HSE06 on r2SCAN geometries run on SiC [F-43m, #216], Ni_Si at the C core of the 90° Shockley partial dislocation, Burgers vector 1/6⟨112⟩, line along ⟨110⟩, glide plane (111), core structure: glide set, with the double-period reconstruction, one defect per 12.3 Å of line (remark: not checked against measurements) finished: thermodynamically stable defect charge state at the core, midgap Fermi level = 0.00 e, ground-state charge of the defect in bulk material away from the dislocation, EF at the middle of the band gap = -1 e, ε(0/-1) − E_VBM,bulk at the core = 1.17 eV, charge transition level ε(+2/+1) in the bulk, relative to the VBM = 0.06 eV, charge transition level ε(+1/0) in the bulk, relative to the VBM = 0.50 eV, charge transition level ε(0/-1) in the bulk, relative to the VBM = 0.92 eV
r2SCAN run on GaSb [F-43m, #216], Fe_Ga at the Sb core of the 90° Shockley partial dislocation, Burgers vector 1/6⟨112⟩, line along ⟨110⟩, glide plane (111), core structure: glide set, with the double-period reconstruction, one defect per 17.3 Å of line (remark: not checked against measurements) finished: thermodynamically stable defect charge state at the core, midgap Fermi level = -1 e, ground-state charge of the defect in bulk material away from the dislocation, EF at the middle of the band gap = -1 e, charge transition level ε(0/-1) in the bulk, relative to the VBM = 0.12 eV